DFT results

| formula | space group | theory | remark | result |
|---|---|---|---|---|
| Mg5AuGa4 | P4/mmm | DFT (r2SCAN) | - | calculated E_gap 0.0 eV |
| P₂PtSr | P2/m | DFT (r2SCAN) | - | Fermi-level density of states 0.080 per eV per atom |
| Al₃La₂Ni₂ | C2/m | DFT (r2SCAN) | metallic, and in good metals electrons carry most of the heat | B/G ratio 2.02; longitudinal acoustic velocity 4.90 km s⁻¹; v_t 2.68 km s⁻¹; average acoustic velocity 2.98 km s⁻¹; characteristic Debye temperature Θ 328 K; theoretical minimum κ_L 0.78 W m⁻¹ K⁻¹ |
| C₂₂H₁₈Ag₄N₄O₈ | P1̄ | r²SCAN+rVV10 | - | hole mass m_h at 10 degrees from [11̄1̄] 4.0 m_e; hole mass m_h at 18 degrees from [011̄] 13 m_e; hole mass m_h at 25 degrees from [110] 21 m_e |
| SrRhZnSi2 | I-4m2 | DFT (r2SCAN) | - | bare Drude plasma energy 4.81 eV; lowest plasmon frequency 15.26 eV; localized surface plasmon resonance quality factor −ε_1/ε_2 at 633 nm 0.07; solar absorptance α_s (opaque) 44 %; luminous transmittance of a 10 nm thick film 45 %; width of the hyperbolic frequency range 0.00 eV |
| Cr2AmF12 | P-1 | r²SCAN+U+rVV10 shifted to the HSE06 gap | - | index of refraction at 54° to the a-axis for a wavelength of 589 nm 0.89; n at 589 nm along the indicatrix axis 37° from the crystallographic c axis 1.27; index of refraction at 39° to the a-axis for a wavelength of 589 nm 2.01 |
| AlCaSi₂Sr₂ | Ibam | DFT (r2SCAN) | - | mean atomic volume 28 Å^3/atom |
| C₂CuSbSc₄ | P6̄m2 | DFT (r2SCAN) | - | mean atomic volume 17 Å^3/atom |